First-principles data

Calculations on the ligand transfer O* + SO2Cl2 → O-SO2Cl* + Cl*, which hands Cl to a top Sc atom (originally bonded to 5 O) on bare bixbyite Sc2O3(111) (1.67 nm² cell) with HSE06-D3(BJ)//r2SCAN+rVV10 (remark: not checked against measurements) yield a ΔE_ads before reaction (negative if bound) of -1.04 eV.